interstitial O in amorphous In-Ga-Zn oxide (In:Ga:Zn = 10:1:1) (charge -2, as an oxide ion, with O bonded to Zn at 2.04 Å, In at 2.16 Å, In at 2.30 Å, In at 2.40 Å) was studied in DFT (r2SCAN) (remark: a learned potential made the glass), where its harmonic frequency of the defect's highest localized mode with the host clamped equals 438 1/cm and its net Bader charge of that oxygen atom equals -1.29 e.
Within DFT (r2SCAN), interstitial F in amorphous Ga-Zn oxide (Ga:Zn = 1:2) (charge -1, as a fluoride ion, with F bonded to Zn at 2.00 Å, Zn at 2.15 Å, Zn at 2.24 Å) (remark: a learned potential made the glass) is found to have a harmonic frequency of the defect's highest localized mode with the host clamped of 365 1/cm and a net Bader charge of that fluorine atom of -0.80 e.